Calculated properties

formula & space group & system & method & remark & result & observed \\
\hline
ZrTa$_{2}$C$_{3}$(10$\bar{1}$0) & #164 & 11.0 Å thick film & DFT (PBEsol) & - & surface energy 3.96 J/m2 & - \\
Zr2N2O & P21/m & - & DFT (PBEsol) & - & calculated widest gap near the Fermi level 0.952 eV; calculated gap between filled and empty levels 0.952 eV & - \\
periclase (magnesium oxide) & - & (110) surface plane, 9.0 Å thick film & DFT (PBE) & - & surface energy 2.13 J/m2 & MgO (Fm-3m): mean surface energy 1 J/m² (298 K, in vacuum or inert gas) \\
germanium telluride & - & (100) film, ≈12 Å thick, Ge → Cd substitution at the outermost Ge sites & DFT (PBEsol) & - & density of states within about 0.2 eV of the Fermi level 0.319 states/eV per atom & - \\
Bi$_{3}$SbSe$_{6}$ & - & neutral Se vacancy (V$_\text{Se}$) (site 1 of 6) in a sheet, periodic cell with 20 atoms & PBE+D3(BJ) & doubtful & ionization energy 5.17 eV & - \\
LaY5Ta2O14 & C2/m & - & r2SCAN meta-GGA & - & hole mass (harmonic mean over directions) 1.977 m_e & - \\
ordered Sc$_{0.75}$Ga$_{0.25}$N & #221 & - & SevenNet-l3i5 (machine-learned potential) & - & volume 11.2 Å³/atom & - \\
ordered W$_{0.5}$Mo$_{0.5}$Si$_{2}$ & #12 & neutral Mo-on-W antisite defect (Mo$_\text{W}$), periodic cell with 36 atoms & DFT (PBEsol) & - & density of states within about 0.4 eV of the Fermi level 0.121 states/eV per atom & - \\